polar orthorhombic (Pca21) ZrO$_2$ with Al on 6.25% of the cation sites and compensating vacancies on 1.56% of the O sites ((111) film, 0% biaxial strain, one Zr$_{30}$Al$_2$O$_{63}$ SQS, lowest-barrier unconstrained switching path found, 32 f.u.) was studied in DFT-LDA (remark: not checked against measurements), where its switching barrier equals 25.5 meV per formula unit.
Within r2SCAN meta-GGA, an O atom (bonded to 4 Zn; 3.74 Å from the defect) at interstitial H (charge -1; as a hydroxyl; nearest metals Zn at 2.3 Å, Zn at 2.3 Å, In at 2.5 Å, Zn at 2.6 Å and Zn at 2.6 Å) in amorphous indium zinc oxide with an atomic In:Zn ratio of 1:5 (remark: not checked against measurements; a learned potential made the glass; it may ionize in a larger cell; metals trap two of the electrons, and in HSE06 such forms are almost never as stable as charge +1; includes a lasting rearrangement of the glass; without the cell's charged background, about 0.2 eV higher per unit of positive charge; with the core hole its sign may differ) is found to have an initial-state O 1s binding-energy shift (relative to its element's mean in the defect-free film) of -0.01 eV and an initial-state O 1s binding-energy shift (relative to the same atom without the defect) of -0.02 eV.